Calculated properties

compound  symmetry  system  method  result
tetragonal ordered Cd0.5Zn0.5Se  I-42d  electrons in the conduction band  HSE06 with spin–orbit coupling  Seebeck coefficient at 900 K and a carrier concentration of 1e+18 cm⁻³ -376 μV/K; Seebeck coefficient at 900 K and a carrier concentration of 1e+19 cm⁻³ -190 μV/K; Seebeck coefficient at 900 K and a carrier concentration of 1e+20 cm⁻³ -64 μV/K
cubic lead(II) fluoride  Fm-3m  electrons in the conduction band  r2SCAN with spin–orbit coupling  Seebeck coefficient at 900 K and a carrier concentration of 1e+18 cm⁻³ -741 μV/K; Seebeck coefficient at 900 K and a carrier concentration of 1e+19 cm⁻³ -542 μV/K; Seebeck coefficient at 900 K and a carrier concentration of 1e+20 cm⁻³ -345 μV/K; Seebeck coefficient at 900 K and a carrier concentration of 1e+21 cm⁻³ -161 μV/K